Simulation summary

Calculations on a Cd_Ga center in wurtzite gallium mononitride (net magnetization 1 μB (q = 0), 0 μB (q = -1)) with HISS (remark: such values missed their lab check) yield an energy released on relaxing charge state 0 from the equilibrium geometry of charge state -1 to its own of 0.51 eV, a HR factor, q = 0, starting at the q = -1 geometry of 13, an effective harmonic phonon energy of the q = 0 potential energy curve in the 0/-1 configuration coordinate diagram of 32 meV, an energy released on relaxing charge state -1 from the equilibrium geometry of charge state 0 to its own of 0.65 eV, a HR factor, q = -1, starting at the q = 0 geometry of 15 and an effective harmonic phonon energy of the q = -1 potential energy curve in the 0/-1 configuration coordinate diagram of 38 meV. Calculations on a Rh_Zr center in monoclinic zirconium(IV) oxide in P2₁/c (net magnetization 1 μB (q = 0), 0 μB (q = -1)) with hybrid DFT (HSE06) (remark: such values missed their lab check) yield an energy released on relaxing charge state 0 from the equilibrium geometry of charge state -1 to its own of 0.79 eV, a HR factor, q = 0, starting at the q = -1 geometry of 13, an effective harmonic phonon energy of the q = 0 potential energy curve in the 0/-1 configuration coordinate diagram of 51 meV, an energy released on relaxing charge state -1 from the equilibrium geometry of charge state 0 to its own of 0.85 eV, a HR factor, q = -1, starting at the q = 0 geometry of 14 and an effective harmonic phonon energy of the q = -1 potential energy curve in the 0/-1 configuration coordinate diagram of 52 meV. With DD-r2SCAN, we obtain for an As_O center in monoclinic hafnium(IV) oxide in P2₁/c (O site in a shell of 4 Hf, mean radius 2.20 Å, charge states +3 and +2 with net moments of 0 μB and 1 μB respectively, the +2 state being metastable) (remark: it has rearranged away from the named sites; one charge is never the lowest (negative U); such values missed their lab check) an energy released on relaxing charge state +3 from the equilibrium geometry of charge state +2 to its own of 2.06 eV, a HR factor, q = +3, starting at the q = +2 geometry of 50, an effective harmonic phonon energy of the q = +3 potential energy curve in the +3/+2 configuration coordinate diagram of 38 meV, an energy released on relaxing charge state +2 from the equilibrium geometry of charge state +3 to its own of 1.59 eV, a HR factor, q = +2, starting at the q = +3 geometry of 57 and an effective harmonic phonon energy of the q = +2 potential energy curve in the +3/+2 configuration coordinate diagram of 25 meV. With DD-r2SCAN, we obtain for the Niᵢ-S_Si associate in diamond cubic elemental silicon in Fd3̄m (spin magnetic moments of 0 and 1 μB in charge states 0 and -1, respectively, metastable in charge state 0) (remark: it has rearranged away from the named sites; such values missed their lab check) an energy released on relaxing charge state 0 from the equilibrium geometry of charge state -1 to its own of 0.10 eV, a HR factor, q = 0, starting at the q = -1 geometry of 4.6, an effective harmonic phonon energy of the q = 0 potential energy curve in the 0/-1 configuration coordinate diagram of 21 meV, an energy released on relaxing charge state -1 from the equilibrium geometry of charge state 0 to its own of 0.10 eV, a HR factor, q = -1, starting at the q = 0 geometry of 4.7 and an effective harmonic phonon energy of the q = -1 potential energy curve in the 0/-1 configuration coordinate diagram of 22 meV. With hybrid DFT (HSE06), we obtain for Ga on Si's site next to a vacancy of Si in zinc-blende SiGe in F-43m (an ordered alloy, net spin 0 μB at charge -1 and 1 μB at charge -2) (remark: the same atoms are lower as another defect; the spin is unsure; the pair isn't bound at some charges; such values missed their lab check) an energy released on relaxing charge state -1 from the equilibrium geometry of charge state -2 to its own of 0.11 eV, a HR factor, q = -1, starting at the q = -2 geometry of 8.8, an effective harmonic phonon energy of the q = -1 potential energy curve in the -1/-2 configuration coordinate diagram of 12 meV, an energy released on relaxing charge state -2 from the equilibrium geometry of charge state -1 to its own of 0.13 eV, a HR factor, q = -2, starting at the q = -1 geometry of 9.8 and an effective harmonic phonon energy of the q = -2 potential energy curve in the -1/-2 configuration coordinate diagram of 13 meV. With hybrid DFT (HSE06), we obtain for a Zr_Si center in alpha-quartz silicon(IV) oxide (net magnetization 0 μB (q = 0), 1 μB (q = -1)) (remark: the same atoms are lower as another defect; such values missed their lab check) an energy released on relaxing charge state 0 from the equilibrium geometry of charge state -1 to its own of 1.62 eV, a HR factor, q = 0, starting at the q = -1 geometry of 59, an effective harmonic phonon energy of the q = 0 potential energy curve in the 0/-1 configuration coordinate diagram of 23 meV, an effective harmonic phonon energy of the q = -1 potential energy curve in the 0/-1 configuration coordinate diagram of 26 meV and a free-to-bound emission linewidth at 0 K (hole capture in charge state -1) of 0.61 eV. Calculations on a Zn_La center in hexagonal lanthanum sesquioxide in P3̄m1 (net magnetization 1 μB (q = -2), 0 μB (q = -3)) with HISS (remark: one charge is never the lowest (negative U); such values missed their lab check) yield an energy released on relaxing charge state -2 from the equilibrium geometry of charge state -3 to its own of 1.72 eV, a HR factor, q = -2, starting at the q = -3 geometry of 58, an effective harmonic phonon energy of the q = -2 potential energy curve in the -2/-3 configuration coordinate diagram of 26 meV, an energy released on relaxing charge state -3 from the equilibrium geometry of charge state -2 to its own of 1.38 eV, a HR factor, q = -3, starting at the q = -2 geometry of 61 and an effective harmonic phonon energy of the q = -3 potential energy curve in the -2/-3 configuration coordinate diagram of 19 meV. Calculations on a Vac_O center in β-gallium sesquioxide (O site in a shell of 4 Ga, mean radius 2.01 Å, charge states +2 and +1 with net moments of 0 μB and 1 μB respectively, the +1 state being metastable) with DD-r2SCAN (remark: one charge is never the lowest (negative U); from an extrapolated curve; such values missed their lab check) yield an energy released on relaxing charge state +1 from the equilibrium geometry of charge state +2 to its own of 1.10 eV and a HR factor, q = +1, starting at the q = +2 geometry of 35. Calculations on a vacancy of Si next to a vacancy of Si in 4H-SiC in P63mc (on the quasi-cubic site of Si and the quasi-cubic site of Si, net spin 2 μB at charge 0 and 3 μB at charge -1) with DD-r2SCAN (remark: the same atoms are lower as another defect; the spin is unsure; may be a broken-symmetry spin state; such values missed their lab check) yield an energy released on relaxing charge state 0 from the equilibrium geometry of charge state -1 to its own of 0.45 eV, a HR factor, q = 0, starting at the q = -1 geometry of 6.8, an effective harmonic phonon energy of the q = 0 potential energy curve in the 0/-1 configuration coordinate diagram of 59 meV, an energy released on relaxing charge state -1 from the equilibrium geometry of charge state 0 to its own of 0.40 eV, a HR factor, q = -1, starting at the q = 0 geometry of 6.0 and an effective harmonic phonon energy of the q = -1 potential energy curve in the 0/-1 configuration coordinate diagram of 59 meV. Calculations on the Vac_Si-Vac_N associate in β-trisilicon tetranitride (3-coordinate N site, mean N–Si bond length 1.73 Å, spin-only moments 2 μB (charge +1) and 1 μB (charge 0)) with HISS (remark: such values missed their lab check) yield an energy released on relaxing charge state +1 from the equilibrium geometry of charge state 0 to its own of 0.98 eV, a HR factor, q = +1, starting at the q = 0 geometry of 14, an effective harmonic phonon energy of the q = +1 potential energy curve in the +1/0 configuration coordinate diagram of 60 meV, an energy released on relaxing charge state 0 from the equilibrium geometry of charge state +1 to its own of 1.04 eV, a HR factor, q = 0, starting at the q = +1 geometry of 16 and an effective harmonic phonon energy of the q = 0 potential energy curve in the +1/0 configuration coordinate diagram of 60 meV. Calculations on N on O's site in InGaZnO4 in P2/m (with its cations ordered, on the O site with 2 Ga + 2 Zn neighbours at a mean 1.99 Å, net spin 2 μB at charge +3 and 1 μB at charge +2) with HISS (remark: one charge is never the lowest (negative U); the spin is unsure; an unsure charge correction; such values missed their lab check) yield an energy released on relaxing charge state +3 from the equilibrium geometry of charge state +2 to its own of 1.54 eV, a HR factor, q = +3, starting at the q = +2 geometry of 64, an effective harmonic phonon energy of the q = +3 potential energy curve in the +3/+2 configuration coordinate diagram of 21 meV, an energy released on relaxing charge state +2 from the equilibrium geometry of charge state +3 to its own of 1.78 eV, a HR factor, q = +2, starting at the q = +3 geometry of 65 and an effective harmonic phonon energy of the q = +2 potential energy curve in the +3/+2 configuration coordinate diagram of 25 meV. Calculations on a Vac_C center in C (carbon) in Fd3̄m (net magnetization 0 μB (q = +2), 1 μB (q = +1)) with hybrid DFT (HSE06) (remark: such values missed their lab check) yield an energy released on relaxing charge state +2 from the equilibrium geometry of charge state +1 to its own of 0.12 eV, a HR factor, q = +2, starting at the q = +1 geometry of 1.3, an effective harmonic phonon energy of the q = +2 potential energy curve in the +2/+1 configuration coordinate diagram of 97 meV, an energy released on relaxing charge state +1 from the equilibrium geometry of charge state +2 to its own of 0.12 eV, a HR factor, q = +1, starting at the q = +2 geometry of 1.3 and an effective harmonic phonon energy of the q = +1 potential energy curve in the +2/+1 configuration coordinate diagram of 96 meV. With hybrid DFT (HSE06), we obtain for an Auᵢ center in alpha-aluminum(III) oxide (spin magnetic moments of 0 and 1 μB in charge states +1 and 0, respectively, metastable in charge state 0) (remark: one charge is never the lowest (negative U); it has rearranged away from the named sites; such values missed their lab check) an energy released on relaxing charge state +1 from the equilibrium geometry of charge state 0 to its own of 2.03 eV, a HR factor, q = +1, starting at the q = 0 geometry of 57, an effective harmonic phonon energy of the q = +1 potential energy curve in the +1/0 configuration coordinate diagram of 31 meV, an effective harmonic phonon energy of the q = 0 potential energy curve in the +1/0 configuration coordinate diagram of 28 meV and a free-to-bound emission linewidth at 0 K (hole capture in charge state 0) of 0.66 eV. With hybrid DFT (HSE06), we obtain for the Vac_Ge-C_Ge associate in alpha-germanium (net magnetization 1 μB (q = -1), 2 μB (q = -2)) (remark: the spin is unsure; depends on the cell's size; such values missed their lab check) an energy released on relaxing charge state -1 from the equilibrium geometry of charge state -2 to its own of 0.07 eV, a HR factor, q = -1, starting at the q = -2 geometry of 7.5, an effective harmonic phonon energy of the q = -1 potential energy curve in the -1/-2 configuration coordinate diagram of 9 meV, an energy released on relaxing charge state -2 from the equilibrium geometry of charge state -1 to its own of 0.10 eV, a HR factor, q = -2, starting at the q = -1 geometry of 11 and an effective harmonic phonon energy of the q = -2 potential energy curve in the -1/-2 configuration coordinate diagram of 9 meV. With hybrid DFT (HSE06), we obtain for a Vac_O center in cubic yttrium sesquioxide in Ia3̄ (net magnetization 0 μB (q = +2), 1 μB (q = +1)) (remark: such values missed their lab check) an energy released on relaxing charge state +2 from the equilibrium geometry of charge state +1 to its own of 1.02 eV, a HR factor, q = +2, starting at the q = +1 geometry of 28, an effective harmonic phonon energy of the q = +2 potential energy curve in the +2/+1 configuration coordinate diagram of 30 meV, an energy released on relaxing charge state +1 from the equilibrium geometry of charge state +2 to its own of 1.05 eV, a HR factor, q = +1, starting at the q = +2 geometry of 28 and an effective harmonic phonon energy of the q = +1 potential energy curve in the +2/+1 configuration coordinate diagram of 32 meV. With DFT (r2SCAN), we obtain for a W_Ga center in zinc-blende gallium monophosphide (net magnetization 1 μB (q = 0), 0 μB (q = -1)) (remark: such values missed their lab check) an energy released on relaxing charge state 0 from the equilibrium geometry of charge state -1 to its own of 0.08 eV, a HR factor, q = 0, starting at the q = -1 geometry of 2.7, an effective harmonic phonon energy of the q = 0 potential energy curve in the 0/-1 configuration coordinate diagram of 24 meV, an energy released on relaxing charge state -1 from the equilibrium geometry of charge state 0 to its own of 0.08 eV, a HR factor, q = -1, starting at the q = 0 geometry of 2.7 and an effective harmonic phonon energy of the q = -1 potential energy curve in the 0/-1 configuration coordinate diagram of 24 meV. With DD-r2SCAN, we obtain for a Niᵢ center in zinc-blende gallium monoarsenide (spin magnetic moments of 1 and 0 μB in charge states +1 and 0, respectively, metastable in charge state 0) (remark: such values missed their lab check) an energy released on relaxing charge state +1 from the equilibrium geometry of charge state 0 to its own of 0.07 eV and an energy released on relaxing charge state 0 from the equilibrium geometry of charge state +1 to its own of 0.67 eV.